DFT (r2SCAN) gives AlInMg28Cu2O32 in Cmmm, orthorhombic (temperature: 300, carriers: electrons, doping: 19) an n-type power factor anisotropy at 300 K (AMSET, best-axis peak over worst-axis value at the same doping) of 1.1, a maximum figure of merit zT under electron doping at 300 K using an assumed lattice thermal conductivity of 0.11, a deformation potential constant E1 for electrons of 6.8 eV, an electronic relative permittivity εel provided to AMSET of 3.3 and a static relative permittivity supplied to AMSET of 11.6.

DFT (r2SCAN) predicts that Zn26SnO27 (zinc tin oxide) in F-43m, cubic (temperature: 300, carriers: electrons, doping: 19) has an n-type power factor anisotropy at 300 K (AMSET, best-axis peak over worst-axis value at the same doping) of 1.0, a maximum figure of merit zT under electron doping at 300 K using an assumed lattice thermal conductivity of 0.56, a deformation potential constant E1 for electrons of 3.7 eV, an electronic relative permittivity εel provided to AMSET of 6.9, a static relative permittivity supplied to AMSET of 12.8 and an effective polar-mode energy Epo of 45 meV.